First-principles data

1. a-In–Ga–Zn–O with cation ratio In:Ga:Zn = 1:4:1, Ga atom (bonded to 4 O; 3.79 Å from the defect) at an O vacancy holding two H (charge +2; as one H on metal and a hydroxyl; the missing O was bonded to 2 Ga and 1 Zn; nearest metals Ga at 1.9 Å, Ga at 2.2 Å, Zn at 2.6 Å, Ga at 3.0 Å and Ga at 3.6 Å): LAK on r2SCAN geometries (remark: such values missed their lab check; a learned potential made the glass) ⁷¹Ga NMR quadrupolar coupling parameter C_Q -19.5 MHz